Computed values

hexagonal Nb2GaC(10-10)/cubic SrTe(100)
functional: r2SCAN+rVV10
remark: this method failed a lab check: work of separation
work of separation: 0.83 J/m²

rock-salt HoAs(100)/cubic RuSi(100)
functional: r2SCAN+rVV10
remark: this method failed a lab check: work of separation
work of separation: 2.01 J/m²

cubic SiC2N4(110)/tetragonal ZnSnP2(110)
functional: r2SCAN+rVV10
work of separation: 0.39 J/m²
shortest distance across: 1.71 Å
interface dipole: 0.84 eV

P3121 BiPO4(0001) on R-3m RbLuSe2(0001)
functional: r2SCAN+rVV10
work of separation: 0.55 J/m²
shortest distance across: 2.75 Å
interface dipole: 3.79 eV

TaN(11-20) [P-6m2]/orthorhombic SrCaSn(001)
functional: r2SCAN+rVV10
remark: this method failed a lab check: work of separation
work of separation: 2.05 J/m²

hexagonal WSe2(0001)/rhombohedral RbTbSe2(0001)
functional: r2SCAN+rVV10
work of separation: 0.25 J/m²
shortest distance across: 3.47 Å
interface dipole: 2.16 eV

monoclinic Ga2O3(100)/monoclinic Li3TaO4(001)
functional: r2SCAN+rVV10
work of separation: 1.84 J/m²
shortest distance across: 1.94 Å
interface dipole: 0.55 eV

tetragonal Ta2Ni(101)/orthorhombic Sb2S3(101)
functional: r2SCAN+rVV10
remark: this method failed a lab check: work of separation
work of separation: 3.29 J/m²

cubic PbSe(110)/ferroelectric orthorhombic ZrO2(110)
functional: r2SCAN+rVV10
work of separation: 0.80 J/m²
shortest distance across: 2.33 Å
interface dipole: 0.67 eV

Ta2Si(101) covered by Sn(100)
functional: r2SCAN+rVV10
work of separation: 2.49 J/m²
work of adhesion (at most twice the metal's surface energy): 1.19 J/m²
contact angle: 0 degrees
spacing: 2.02 Å

P63/mmc Ti3Al(10-10) on I4/mmm Ca4As2O(001)
functional: r2SCAN+rVV10
remark: this method failed a lab check: work of separation
work of separation: 2.02 J/m²

4H SiC(10-10)/cubic BaS(100)
functional: r2SCAN+rVV10
work of separation: 0.86 J/m²
shortest distance across: 2.26 Å
interface dipole: 2.48 eV

tetragonal TiAlN2(001) [rock salt (100)]/ferroelectric orthorhombic ZrO2(110)
functional: r2SCAN+rVV10
remark: this method failed a lab check: work of separation
work of separation: 2.02 J/m²

hexagonal perovskite Ba5Nb4O15(0001)/tetragonal SrHBr(001)
functional: r2SCAN+rVV10
work of separation: 0.24 J/m²
shortest distance across: 3.36 Å
interface dipole: -0.22 eV

cubic HfC(100)/tetragonal Cu2HgSiTe4(001)
functional: r2SCAN+rVV10
remark: this method failed a lab check: work of separation
work of separation: 0.96 J/m²

cubic CrN(100)/monoclinic Ga2O3(100)
functional: r2SCAN+rVV10
work of separation: 2.72 J/m²
shortest distance across: 2.02 Å
interface dipole: 0.00 eV

K(110) on ZnF2(110) (rutile structure)
functional: r2SCAN+rVV10
remark: this method failed its lab check
work of separation: 0.80 J/m²
work of adhesion (at most twice the metal's surface energy): 0.26 J/m²
contact angle: 0 degrees

L12 VIr3(110)/orthorhombic Zr2Se(100)
functional: r2SCAN+rVV10
work of separation: 3.82 J/m²
shortest distance across: 2.42 Å
contact potential: 0.94 eV

cubic CuBr(110)/tetragonal Ga2AsP(100) [zincblende (110)]
functional: r2SCAN+rVV10
work of separation: 1.14 J/m²
shortest distance across: 2.17 Å
interface dipole: -0.03 eV

cubic Cs2TeBr6(111)/trigonal Ge2Sb2Te5(0001)
functional: r2SCAN+rVV10
work of separation: 0.23 J/m²
shortest distance across: 3.78 Å
interface dipole: -0.20 eV

ReB2(11−20) covered by Ag(001)
functional: r2SCAN+rVV10
work of separation: 2.77 J/m²
work of adhesion (at most twice the metal's surface energy): 2.59 J/m²
contact angle: 0 degrees
spacing: 2.07 Å

I-43d Bi4Si3O12(110) on F-43m AlSb(110)
functional: r2SCAN+rVV10
work of separation: 0.65 J/m²
shortest distance across: 1.73 Å
interface dipole: -0.20 eV

P4/mbm Nb3Si2(110) on P-4m2 InGaAs2(112) [zincblende (110)]
functional: r2SCAN+rVV10
remark: this method failed a lab check: work of separation
work of separation: 2.50 J/m²

orthorhombic Ca3GeO(110)/hexagonal InGaO3(0001)
functional: r2SCAN+rVV10
work of separation: 3.21 J/m²
shortest distance across: 2.22 Å
interface dipole: -1.27 eV